crystal	symmetry	system	method	remark	surface energy [J/m2]
hexagonal CaLa2Ag6 (10-10)	P6/mmm, #191	21.4 Å slab	r2SCAN+SOC	doubtful: it includes the strain energy of another functional's geometry	1.0
Mg3Au2In	Pmc21	(110) surface, 11.9 Å film	r2SCAN	-	1.0
hexagonal Zr3IrNi2Zn3 (10-10)	P-62m, #189	6.1 Å slab	SevenNet-l3i5 (machine-learned potential)	-	1.5
tetragonal LaSb2 (1 0 0)	P4/nmm, #129	9.0 Å slab	PET-MAD-S 1.6 (machine-learned potential)	-	0.7